With rev-vdW-DF2, we obtain for CH3 on Ru(0001) with 1.9 preadsorbed MeCp ligands per nm² (slab area 1.59 × 10⁻¹⁴ cm² per cell) a smallest bond length between C of the adsorbate and Ru of the surface of 2.27 Å and a max. C-H bond length (adsorbate) of 1.12 Å.